DFT results

r2SCAN run on B2BaSe6 (Cmce, No. 64), neutral boron-site vacancy, under boron-rich conditions finished: E_f (unrelaxed) = 2.95 eV, change in net magnetic moment = 1 μB
r2SCAN run on Al3N4Y (Cm, No. 8) finished: E_hull = 276 meV/atom, crystal binding energy relative to isolated atoms = 5.69 eV per atom, calculated density = 3.84 g/cm^3
r²SCAN+rVV10 with HSE06 band edges run on ordered GeSe0.5S0.5 (P21/m, No. 11), substitutional nitrogen impurity at the sulfur site (remark: further charges may be stable) finished: number of unpaired spins in charge state 0 = 1, number of unpaired spins in charge state -1 = 0.00
r2SCAN run on Ba0.486Ca0.514F2 (Fm-3m, No. 225), random alloy finished: mixing enthalpy = 54.8 meV/atom, Ω (regular solution model) = 0.659 eV per shared site, calculated density = 4.22 g/cm^3, unit-cell volume increase over the Vegard value = 0.9 %
HSE06 run on BaRe2O8·H2O (P-1), (001) surface, ending in half a plane of H over half a plane of O, half a plane of H and 2 O, from the bulk band edges finished: ionisation energy = 8.60 eV
r²SCAN+rVV10 run on CoMnNiS3 (P21/m, No. 11) finished: magnetic moment per atom = 0.00 μB/atom
r²SCAN+rVV10 run on CuP10 (P-1) finished: calculated energy gap = 1.14 eV
r2SCAN run on Al16Hf6Pd7 (Fm-3m, No. 225), neutral palladium-site vacancy, Wyckoff position 4a at (0, 0, 0), Pd-rich limit finished: E_f (unrelaxed) = 2.88 eV, change in net magnetic moment = 0.0 μB